Computed values

Crystal; System; Method; Remark; Average distance from Sb to its bonded neighbors [Å]; Effective coordination number (ECoN) of Sb; Average distance from Ti to its bonded neighbors [Å]; Effective coordination number (ECoN) of Ti; Average distance from Be to its bonded neighbors [Å]; Effective coordination number (ECoN) of Be
anatase-phase TiO2 in which 1 Be and 2 Sb replace Ti atoms in a cell of 16 formula units; stress-free P1 structure, lowest-energy arrangement identified; r²SCAN+rVV10; not checked against measurements; 1.965; 6; 1.943; 5.8; 1.566; 3